Computed values

compound  space group  functional  result
Ta2WAl3  R-3m  SevenNet-l3i5 (machine-learned potential)  Voigt–Reuss–Hill shear modulus 76.09 GPa; Hill-averaged Young's modulus 198.8 GPa; elastic modulus C11 263.2 GPa; elastic modulus C12 129.0 GPa; elastic modulus C13 107.0 GPa; elastic modulus C33 331.1 GPa
Mg2CuN2  C2/m  DFT-PBEsol  min. optical phonon freq. at Γ (imag. as negative) 117.5 1/cm